Compound	Symmetry	System	Theory	Remark	Result
La3B4	Immm	-	HSE06	-	calculated electronic band gap 0.00 eV
HfO$_{8}$SiTi$_{2}$	P2	neutral Ti vacancy (V$_{\mathrm{Ti}}$) (site 1 of 2), cell size N$_{atoms}$ = 24	HSE06	doubtful	calculated largest E$_{g}$ near the Fermi energy 1.392 eV